Compound & Symmetry & Case & Method & Remark & Result \\
\hline
AlCu6Ni & #123 & - & MACE-MPA-0 (machine-learned potential) & - & lowest ω_opt(Γ) (< 0 if imaginary) 126.2 cm-1 \\
AlB2N2P & #156 & under an applied pressure of 2 GPa & GLLB-SC & - & theoretical lowest direct bandgap 1.235 eV \\
Pb3GeS4 & Pmn21 & - & PET-MAD-S 1.6 (machine-learned potential) & - & lowest ω_opt(Γ) (< 0 if imaginary) -115.0 cm-1 \\
Zr3S & #182 & - & GFN1-xTB (tight binding) & - & volume 29.2 Å3/atom \\
NaLuO2 & I41/amd & - & HSE06+BSE & - & n(589 nm) with excitonic effects 2.008 \\
PtNi5Fe4 & #38 & - & r²SCAN & - & net magnetization 1.53 μB/atom \\
AlCu4Pt2 & #160 & - & PBEsol & - & volume 13.1 Å3/atom \\
AgCu2MnSe4 & P1 & - & r²SCAN & - & formation energy from the elements -0.31 eV atom⁻¹ \\
CoYF6 & #148 & - & rMS-RPBEl & - & spin polarization near the Fermi level -100 %; largest single-site spin moment (m_max) 3.207 Bohr magnetons \\
Al3Cu2 & #164 & +2.4% strain applied along the [1-100] axis & EAM (force field) & - & E(ε) − E(0) 6.416 meV/atom; applied uniaxial stress (σ > 0 for tension) 5.886 GPa \\
GaIn4AsSb4 & #44 & - & PET-OMat-S (machine-learned potential) & - & K0 39 GPa \\
1T-palladium diselenide & - & +1% strain applied along the [1-100] axis & PBEsol & - & density of electronic states g(E) within roughly 0.2 eV on either side of the Fermi level 0.409 states/eV per atom; Fermi velocity averaged over the Fermi surface 5.695 10⁵ m/s; E(ε) − E(0) 0.409 meV/atom; applied uniaxial stress (σ > 0 for tension) 0.920 GPa \\
MgGa6Al & P4/mmm & at 10 GPa & M06-SX & - & theoretical energy gap 0.00 eV \\
Zr2UO6 & #12 & - & HSE06 & - & net magnetization 0.22 μB/atom \\
Fe5B2 & #65 & - & PBEsol & - & length of lattice vector a 2.884 Å; length of lattice vector b 16.00 Å; c-axis length 2.808 Å; mass per unit volume 7.713 g/cm3; average nearest-neighbor distance ⟨dNN⟩ 2.066 Å \\
MoNi7 & Fm-3m & - & EAM (force field) & - & lowest ω_opt(Γ) (< 0 if imaginary) 78.20 cm-1 \\
MgLi2Br4 & #65 & - & HSE06 & - & theoretical lowest direct bandgap 5.840 eV \\
Sn2Al2Co & #12 & - & PBEsol & - & volume 18.7 Å3/atom \\
MnNaRb2H6 & #164 & - & BEEF-vdW & - & net magnetization 0.20 μB/atom \\
Ga2BaB2Se7 & #155 & - & HSE06 & - & theoretical energy gap 2.11 eV \\
ordered SrSe0.25Te0.75 & #65 & +2.4% strain applied along the [100] axis & BLYP+D3 & - & theoretical lowest direct bandgap 2.089 eV \\
2H-niobium disulfide & - & +0.75% strain applied along the [1-100] axis & GFN1-xTB (tight binding) & doubtful: it relaxed to a cell whose proportions differ from the given one's by over 8% & density of electronic states g(E) within roughly 0.2 eV on either side of the Fermi level 1.382 states/eV per atom; E(ε) − E(0) -0.590 meV/atom; applied uniaxial stress (σ > 0 for tension) -0.085 GPa \\
ScRbO2 & #166 & - & MS2 & - & theoretical lowest direct bandgap 4.115 eV \\
GaNiPtRh & #216 & (110) biaxial strain, ε = +2.25% & LDA & - & μ_orb of the most magnetic element 0.041 Bohr magnetons; E(ε) − E(0) 13.80 meV/atom; direction-averaged in-plane stress σip (positive for tension) 7.208 GPa \\